Calculated properties

Compound, Symmetry, Case, Theory, Magnetization M [Bohr magnetons per atom]
L10 PtMn, -, -0.8% uniaxial strain along [001], r2SCAN, 0.00
Fe5Ge, P-3m1, -, HSE06, 2.36
ScMnPb, P63/mmc, -, vdW-DF, 0.95
CsCl-type CoSi, Pm-3m, "+1% uniaxial strain along [001], other dimensions held", LDA, 0.24
1T-VS2, -, +1.2% uniaxial strain along [11-20], LDA, 0.00
EuAgSn3, I4mm, -, WC, 1.39
Ti3Ta2NbFe3Ru3, Cmm2, -, optB86b-vdW, 0.19
CsNdS2, P63/mmc, +1.5% biaxial strain in the (0001) plane, PBEsol+SOC, 0.74